Computed values

TM predicts that neutral antisite phosphorus on the iodine sublattice (PI) in Ba₂PI (R3̄m, #166) (pure-element reservoirs, 28-atom supercell) (remark: doubtful: it includes the strain energy of another functional's geometry) has a formation enthalpy of 4.32 eV.

HSE gives a neutral phosphorus self-interstitial (Pᵢ) in ordered In₀.₂₅Al₀.₇₅P₀.₅As₀.₅ (Pm, #6) (32 atoms per supercell) (remark: doubtful: a missing or small moment may come from starting with too little spin, or none) a calculated maximum gap around the Fermi energy of 0.623 eV, a calculated HOMO-LUMO gap of 0.000 eV, a net spin magnetisation per cell of 0.000 μ_B and a largest atomic spin magnetic moment of 0.000 μ_B.

LDA gives TlAlPo₂ (I4/mcm, #140) a volume per atom of 31.1 Å³ per atom.

MS-PBEl predicts that sodium substituting for titanium (NaTi) in L12 TiPd₃ (dopant: Na, 11.1%) (remark: doubtful: the average over energy may be far from the value at the Fermi level itself, and can even change the other way) has an electronic DOS in a window of about ±0.4 eV centered on the Fermi energy of 0.426 states/eV per atom.

r2SCAN+D3(BJ)-ATM predicts that a neutral copper self-interstitial (Cuᵢ) in LaCu₄AsP₂ (P4/nmm, #129) (pure-element reservoirs, 32-atom supercell) has a formation enthalpy of 0.92 eV.

r²SCAN predicts that P substituting for C (4-fold site) in Al6C3N2 (R-3m) (1 in 12) (remark: doubtful) has a net spin magnetisation per cell of 0.125 μ_B and a largest atomic spin magnetic moment of 0.002 μ_B.

HSE predicts that PbFCl-type NdSF(100) (slab thickness = 3.9 Å) has an E_vac − E_CBM of 3.30 eV.

GGA-PBEsol gives Ag₉Cu(110) (Pmmm, #47) (slab thickness = 6.9 Å) (remark: doubtful) an electronic DOS in a window of about ±0.2 eV centered on the Fermi energy of 0.267 states/eV per atom.

r²SCAN gives a neutral palladium vacancy (VPd) (site 1 of 7) in Pt₃Pd₁₃ (Amm2, #38) (32 atoms per supercell) an average outward movement of the atoms coordinating the defect site of -0.054 Å and a greatest distance moved by any host atom of 0.087 Å.

r2SCAN+D3(BJ)-ATM gives NiAs-type NbS(101̄0) (P6₃/mmc, #194) (slab thickness = 11.3 Å) a specific surface energy of 1.12 J m⁻².

HSE12s predicts that a (100) film of La3GeN (about 10 Å thick (on the ordered crystal's own axes)) has a calculated electronic band gap of 0.00 eV.

r2SCAN+D3(BJ)-ATM predicts that Be substituting for Sn in LiNbO3-type ZnSnO3 (R3c) (1 in 8) has a net spin magnetisation per cell of 2 μ_B and a largest atomic spin magnetic moment of 0.318 μ_B.

GGA-PBEsol predicts that ordered NbRhAs₀.₇₅P₀.₂₅ (Pm, #6) has a longitudinal wave velocity of the polycrystalline aggregate of 5.919 km/s, a polycrystalline shear wave velocity of 2.892 km/s and a Θ_D (elastic) of 393.7 K.

r²SCAN predicts that MgGaNO(100) (Pca2₁, #29) (slab thickness = 14.0 Å) has a specific surface energy of 1.68 J m⁻².

r²SCAN predicts that LaRuSn (C2/m, #12) has an a-axis length of 11.87 Å, a lattice parameter b of 4.868 Å and a unit-cell parameter c of 5.177 Å.

HSE predicts that antimony substituting for magnesium (SbMg) (site 2 of 2) in Mg₂ZnS₃ (Cc, #9) (on 1 of 12 sublattice sites) has an a-axis length of 6.865 Å, a lattice parameter b of 11.95 Å, a unit-cell parameter c of 6.892 Å, an average bond length at the dopant site (4 nearest neighbors) of 2.765 Å and a relative change in volume per atom of 1.954 %.

r2SCAN+SOC predicts that hafnium substituting for niobium (HfNb) (3-fold site) in Nb₃GaC₂ (P6₃/mmc, #194) (on 1 of 24 sublattice sites) (remark: doubtful: it includes the strain energy of another functional's geometry) has a substitution energy E_sub of -0.47 eV.

BEEF-vdW predicts that neutral antisite cobalt on the germanium sublattice (CoGe) (9-fold site) in La₂CoGe₂ (C2/m, #12) (pure-element reservoirs, 30-atom supercell) (remark: doubtful: it includes the strain energy of another functional's geometry) has a formation enthalpy of 1.85 eV.

r²SCAN gives the (110) surface of Ti5Mn4Co (P4/mmm) (4.2 Å film) (remark: doubtful) an electronic DOS in a window of about ±0.2 eV centered on the Fermi energy of 0.826 states/eV per atom, a spin polarisation in the vicinity of the Fermi level of -53.52 % and a largest atomic spin magnetic moment of 3.332 μ_B.

HSE12s+SOC predicts that NbVS5 (P21/m) has a calculated electronic band gap of 0.00 eV.

HSE gives MgZn2O3 (P-3m1) a ΔE_f of -1.87 eV per atom.

r²SCAN gives neutral antisite gold on the nickel sublattice (AuNi) in HfNi₄Au (F4̄3m, #216) (pure-element reservoirs, 24-atom supercell) a formation enthalpy of 0.74 eV.

MS-B86bl predicts that CoPtCu₂ (I4/mmm, #139) has a total magnetic moment per atom of 0.59 Bohr magnetons per atom.

HSE predicts that RbInP(010) (C2/m, #12) (slab thickness = 8.3 Å) has a calculated E_g (direct) of 1.190 eV.